Crystal & Symmetry & Case & Theory & Incompressibility [GPa] \\
\hline
BiPd$_{4}$InSb$_{2}$ & #8 & Cm atomic arrangement & PET-OMat-S (machine-learned potential) & 92 \\
Al$_{4}$Nb$_{2}$Y & #139 & - & MACE-MPA-0 (machine-learned potential) & 113 \\
ScCs$_{2}$Br$_{5}$ & #123 & at the lattice parameters of Cs$_{2}$ScCl$_{5}$ & PET-OMAD-S (machine-learned potential) & 23 \\
Ba2CoLiN & P4/mmm & - & r²SCAN & 48 \\